Computed values

With DFT (PBEsol), we obtain for TiSi4C5 (R3m, No. 160) a hole effective mass mh* harmonically averaged over directions of 0.800 m0. Calculations on Li2N2S3O3 (C2) with r2SCAN meta-GGA (remark: doubtful) yield a hole effective mass mh* harmonically averaged over directions of 1.862 m0. With r2SCAN meta-GGA, we obtain for Y3AlN4 (Pm, No. 6) a hole effective mass mh* harmonically averaged over directions of 0.838 m0, a Hill shear modulus of 42.47 GPa, a VRH-averaged elastic modulus E of 114.8 GPa, a VRH Poisson's ratio of 0.351 and a polycrystalline longitudinal elastic wave velocity vl of 6.325 km s⁻¹. Calculations on SnSiO4 (F-43m) with DFT (PBE) (remark: doubtful) yield a hole effective mass mh* harmonically averaged over directions of 2.542 m0. Calculations on Li2ZrWO6 (R3, No. 146) ((0001) biaxial strain, ε = -3%) with DFT (PBE) yield a hole effective mass mh* harmonically averaged over directions of 1.905 m0, an E(ε) − E(0) of 14.41 meV per atom and an avg. in-plane stress (+ = tension) of -6.932 GPa. With DFT (PBEsol), we obtain for NaCrSe2 (R-3m) (+0.75% uniaxial strain along [1-100]) (remark: doubtful) a hole effective mass mh* harmonically averaged over directions of 2.696 m0. With DFT-LDA, we obtain for α-BeCl2 ((001) biaxial strain, ε = +1.2%) a hole effective mass mh* harmonically averaged over directions of 2.693 m0, an E(ε) − E(0) of 0.448 meV per atom and an avg. in-plane stress (+ = tension) of 0.276 GPa. Calculations on CaCdF4 (R-3m, No. 166) ((10-10) biaxial strain, ε = +0.75%) with DFT-LDA (remark: doubtful) yield a hole effective mass mh* harmonically averaged over directions of 3.744 m0. Calculations on GeSi3 (Cm, No. 8) (-1% uniaxial strain parallel to [001]) with DFT (PBE) yield a hole effective mass mh* harmonically averaged over directions of 0.264 m0, an E(ε) − E(0) of 0.795 meV per atom and a uniaxial stress (tension positive) of -1.137 GPa. With DFT (PBE), we obtain for vacancy-ordered double perovskite K2SnBr6 (Fm-3m, No. 225) (at the lattice parameters of K2SeBr6) (remark: doubtful) a hole effective mass mh* harmonically averaged over directions of 1.135 m0. Calculations on Zr3HfO8 (P4/mmm, No. 123) with r2SCAN meta-GGA (remark: doubtful) yield a hole effective mass mh* harmonically averaged over directions of 0.718 m0. Calculations on CdSn2ZnO4 (P4mm, No. 99) with r2SCAN+rVV10 yield a hole effective mass mh* harmonically averaged over directions of 0.575 m0.